## CrTiGeO6 (space group P4_2nm)
r²SCAN+U results
density: 5.08 g/cm^3

## Mg4Ag2Al (space group R-3m)
r2SCAN meta-GGA results
remark: metallic, and in good metals electrons carry most of the heat
Pugh's ratio B/G: 3.37
longitudinal speed of sound: 4.32 km/s
transverse acoustic velocity: 1.99 km/s
average speed of sound: 2.24 km/s
characteristic Debye temperature Θ: 246 K
minimum lattice contribution to the thermal conductivity: 0.63 W/(m·K)

## Sc(NO3)2(OH)·3H2O (space group P-1)
r²SCAN+rVV10 results
band gap pressure coefficient: -34.1 meV/GPa
calculated slope of E_g versus the natural logarithm of volume: 0.58 eV
calculated direct-gap volume deformation potential a_V: 0.12 eV
bulk modulus under hydrostatic loading: 17.0 GPa

## BaPtGa (space group P2_13)
r2SCAN meta-GGA results
mean atoms-in-molecules (AIM) charge on Ba: 1.28 e
mean atoms-in-molecules (AIM) charge on Pt: -1.47 e
mean atoms-in-molecules (AIM) charge on Ga: 0.19 e

## CoRuIr6 (space group P4/mmm)
r2SCAN meta-GGA results
volume scaling exponent of the magnetic moment: 1.22
bulk modulus under hydrostatic loading: 343 GPa

## Ca5AgAu2 (space group I4/mcm)
r2SCAN meta-GGA results
electronic density of states at the Fermi level N(E_F): 0.59 per eV per atom

## Ba3Si2B6O16 (space group P-1)
r²SCAN shifted to the HSE06 gap results
n (λ = 589 nm, E at 14° to b): 1.68
refractive index at 44° from [001] at a wavelength of 589 nm: 1.69
principal refractive index at 589 nm (32° from a): 1.70

## Ba3Ag2Sn7 (space group Cmmm)
r2SCAN meta-GGA results
closest Ag–Sn contact distance: 2.76 Å
closest Ba–Sn contact distance: 3.48 Å

## ScAg8 (space group I4/mmm)
r2SCAN meta-GGA results
maximum ρλ over the transport axes: 14.5 ×10⁻¹⁶ Ω m²

## TlLa3O6 (space group Cmc2_1)
HSE06 hybrid DFT results
calculated smallest direct gap: 3.27 eV
calculated band gap with SOC: 3.13 eV
calculated SOC-corrected minimum direct gap: 3.28 eV

## ScPt2In (space group Fm-3m)
r2SCAN meta-GGA results
unscreened Drude plasma energy: 6.45 eV
lowest plasmon frequency: 12.52 eV
Q_LSP (−ε′/ε″) at 633 nm: 1.7
solar energy absorption of an opaque layer: 32 %
daylight transmittance of a 10 nm film: 58 %
average interband ε₂ between 800 and 2500 nm: 38

## RaV12S16 (space group Cm)
r2SCAN meta-GGA results
formation energy: -1.38 eV/atom

## Sr2AcPaSb4 (space group P2/m)
r²SCAN+rVV10 shifted to the HSE06 gap results
n(589 nm) nearly ⊥ bc: 2.95
refractive index n_b at 589 nm: 3.21
refractive index at 5° from [001] at a wavelength of 589 nm: 3.23

## Ag2Sn3Te4 (space group C2/m)
r²SCAN+rVV10 shifted to the HSE06 gap results
static refractive index n(0): 5.04
optical dielectric constant: 25.4
n at 589 nm: 4.73
Δn(λ → ∞): 0.940
birefringence (λ = 589 nm): 0.304
direct absorption onset at α = 1 μm⁻¹: 0.89 eV

## Sc6NS5 (space group C2/m)
r2SCAN meta-GGA results
average Bader volume per Sc atom: 10.5 Å^3
average Bader volume per N atom: 16.3 Å^3
average Bader volume per S atom: 24.2 Å^3

## SiAsSe (space group Pnna)
r²SCAN+rVV10 results
EFG tensor eigenvalue V_zz for As: -15.6 ×10²¹ V/m²
EFG asymmetry parameter η at the As site: 0.84
size of the As NMR quadrupolar coupling C_Q: 117 MHz
highest zero-field quadrupole resonance frequency of the As nuclei: 65.1 MHz
EFG tensor eigenvalue V_zz for Se: -30.6 ×10²¹ V/m²
EFG asymmetry parameter η at the Se site: 0.44